Computed values

zinc telluride (ZnTe) (space group P6₃/mmc) by r2SCAN+D3(BJ) (remark: doubtful: it includes the strain energy of another functional's geometry) => total energy with respect to the P63mc structure (form 1) 321.7 meV per atom